formula & system & functional & remark & Arrhenius activation energy for product desorption into the gas phase at 250 °C [eV] & log10[k$_{des}$(product) (s⁻¹)] at 250 °C \\
\hline
amorphous SiO$_{2}$ surface with an OH density of 4.1 nm⁻² & reaction O-H* + CoCp2 → O-Co(C5H5)* + CpH (CoCp2 = bis(cyclopentadienyl)cobalt), 1.45 nm² periodic slab, gas held at 10 Pa & transition-state theory on optB88-vdW//r²SCAN+rVV10 & not checked against measurements; its electronic state is in doubt; one patch of a glass that a learned potential made; other bonds change too; the slab has a lower form & 1.43 & 4.9 \\